Computed values

PBEsol on rescaled r2SCAN geometries run on Cu (copper) [Fm-3m], substitutional-interstitial Zr-H pair (Zr on the Cu site), 108-site supercell (remark: not checked against measurements; only an order of magnitude, with no vibrational entropy) finished: log10 of the equilibrium pairing constant (the pairs' concentration over the product of the lone atoms', all per host atom, in dilute solution at 100 °C) = 1.7, log10 of the equilibrium pairing constant (the pairs' concentration over the product of the lone atoms', all per host atom, in dilute solution at 400 °C) = 1.6